DFT results

Calculations on ordered BaS0.25Se0.75 [P4/mmm, no. 123] with r²SCAN yield a formation energy of -2.40 eV/atom. Calculations on ordered Rb0.5K0.5SbS2 [C2, no. 5] (+0.8% (001) biaxial strain) with GGA-PBEsol (remark: without LO-TO splitting) yield a highest zone-center phonon frequency of 328 cm-1. With r²SCAN, we obtain for Sc5LaO9 [Cm, no. 8] (uniaxially strained by -2.4% along [010], zero transverse strain) (remark: without LO-TO splitting) a highest zone-center phonon frequency of 697 cm-1. With r2SCAN+rVV10, we obtain for Rh2In3 [P-3m1] a density of states within about 0.2 eV of the Fermi level of 0.609 states/eV per atom. With GGA-PBEsol, we obtain for Cu8NiCo [P2/m, no. 10] a net magnetic moment of 0.18 μB/atom. With LDA, we obtain for MoO2Cl2 [Pmc2_1, no. 26] a highest zone-centre vibration of the computed cell of 979.8 cm⁻¹. With HSE, we obtain for TaNb5S6 [P-31m] (+3% biaxial strain in the (0001) plane, other dimensions held) a lowest optical phonon at the zone centre (negative if imaginary) of 60.37 cm⁻¹. With r²SCAN, we obtain for YLiTe2 [I4_1/amd, no. 141] a lowest optical phonon at the zone centre (negative if imaginary) of 52.44 cm⁻¹. Calculations on AcSCl [F-43m] with HSE12 yield a lowest optical phonon at the zone centre (negative if imaginary) of 153.3 cm⁻¹. Calculations on SnInNaF6 [P312, no. 149] (biaxially strained by +1% in the (0001) plane, cell otherwise fixed) with LDA yield a calculated band gap of 3.35 eV. With r²SCAN, we obtain for NaLi2BiI6 [R3] (-1.5% biaxial strain in the (0001) plane) a static dielectric constant of 13.4. With r²SCAN, we obtain for ScPO4 [Cmmm, no. 65] (remark: doubtful: two programs disagree under PBEsol) a formation energy of -2.66 eV/atom. With HSE, we obtain for ZrS [P-62m, no. 189] (remark: without LO-TO splitting) a highest zone-center phonon frequency of 384 cm-1. Calculations on Ni3Rh2 [Immm, no. 71] with r²SCAN yield a longest distance from Ni to its first shell of neighbours of 2.607 Å. With LDA, we obtain for HgCs2GeSe4 [I-42m, no. 121] a volume of 29.8 Å³/atom. With GGA-PBEsol, we obtain for IrGe [P6_3/mmc, no. 194] a calculated band gap of 0.00 eV. Experimentally, IrGe (phase not stated) has a band gap of 0 eV (a metal, no gap).